the BBr₃···HCOOH precursor complex on the gas-phase protolysis pathway to BBr₂OCHO + HBr (singlet) was studied in ωB97X-D3(BJ), where its distance between the B and Br atoms whose bond is broken in the reaction equals 2.03 Å, its MBO(B–Br) for the bond broken during the reaction equals 1.06, its distance between the H and O atoms whose bond is broken in the reaction equals 1.00 Å, its MBO(H–O) for the bond broken during the reaction equals 0.84, its boron–oxygen distance for the bond that the reaction forms equals 1.56 Å and its Mayer bond order for the boron–oxygen bond established in the course of the reaction equals 0.79.